Calculated properties

We ran PBEsol on SiO2: α-quartz with 2 N and 1 O added, structure f19abd and found that its energy from the start is -1.17 eV.